Computed values

gaseous OsMe2⁻, quartet, anion of: dimethylosmium / PBE0-D3(BJ)//ωB97X-D3(BJ) / doublet–quartet electronic energy gap (E_D − E_Q) 0.16 eV
hydroxylated α-Al2O3(0001) (15.3 bridging OH/nm²), surface Al atom (bonded to 5 O, and to F of the adsorbate; 1.3 Å below the adsorbate-free surface's top heavy atom; one of 2 alike) beside reacted SnF4 (split into F3HOSn (with OH from the slab, on O) and F (on Al)), 0.73 nm⁻² coverage / HSE06 ΔSCF on r2SCAN+rVV10 geometries (remark: its lab check passed, but had no case like this; its calibration, in a metal, may not carry over; other products may be lower) / Al 2p3/2 core-level binding energy (CLBE, from the surface's pre-adsorption vacuum level, aligned to one measured peak) 77.87 eV
gas-phase reaction Sn(iPr)(NMe2)3 → Sn(iPr)(NMe2)2 + NMe2 / a collision-limit estimate on PBE0-D3(BJ) (remark: not checked against measurements) / upper limit of log10 k∞ (k∞ in s⁻¹) at 200 °C -4.6 / upper limit of log10 k∞ (k∞ in s⁻¹) at 300 °C -0.2 / upper limit of log10 k∞ (k∞ in s⁻¹) at 400 °C 2.9
N(CH3)2 on Si-precovered (17.6 nm⁻²), Si-terminated C54-TiSi2(111), lateral cell area: 1.36 nm² / rev-vdW-DF2 (remark: the surface itself rearranges; the layer rearranges into a lower form than its reference; the layer has a lower arrangement that the search missed; the search may have missed a lower arrangement of the layer) / net Bader charge of the adsorbate -0.74 e / work function shift upon adsorption -0.23 eV / largest harmonic frequency of the adsorbed species 2999 cm-1
atomic Cl adsorbed on Co/Si-terminated CoSi(100) precovered with 16.6 Si per nm², 1.56 nm² cell / rev-vdW-DF2 (remark: the surface itself rearranges; the layer rearranges into a lower form than its reference) / shortest interfacial Cl–Si bond, adsorbate Cl to surface Si 2.09 Å
amorphous Ga-Zn oxide (Ga:Zn = 1:2), O atom (bonded to 2 Ga and 2 Zn; 3.37 Å from the defect) at interstitial H (charge -1; as a hydroxyl; nearest metals Ga at 2.4 Å, Zn at 2.5 Å, Zn at 2.5 Å, Zn at 2.6 Å and Zn at 3.0 Å) / LAK on r2SCAN geometries (remark: such values missed their lab check; a learned potential made the glass; it may ionize in a larger cell; metals trap two of the electrons, and in HSE06 such forms are almost never as stable as charge +1) / ¹⁷O quadrupole coupling C_Q (eQV_zz/h) -2.79 MHz
[NiCl3(H2O)3]⁻(aq), six-coordinate octahedral, total spin 1 / ωB97M-V/SMD//B3LYP-D4 with no outer waters / IAO partial charge of Ni 1.28 e / average intrinsic atomic orbital (IAO) charge per Cl ligand -0.80 e / average intrinsic atomic orbital (IAO) charge per coordinated water molecule 0.04 e / net atomic charge of the most positive H from IAO population analysis 0.414 e / electron spin population at the nickel centre 1.75
substitutional Cl at the Al site of the Σ5 (210)[001] symmetric tilt grain boundary in CsCl-type NiAl, X_Al substitutional at the GB, distance to GB plane 0.5 Å, one X atom per 0.73 nm² / r²SCAN (remark: not checked against measurements) / E_seg relative to a substitutional site in bulk NiAl (negative if bound) -1.26 eV